monoclinic HfO2 in P21/c, (110) surface, 10.8 Å film by r²SCAN -> electron affinity 1.71 eV; vs expt.: HfO2 (phase not stated): electron affinity 2.7 eV
FeSO4 in Pmn21, (100) surface, 8.9 Å film by HSE06 (remark: not the ground state) -> electron affinity 3.07 eV